When Rh2CrTi (No. 225) is calculated with r2SCAN, the enthalpy of formation is -0.51 eV atom⁻¹.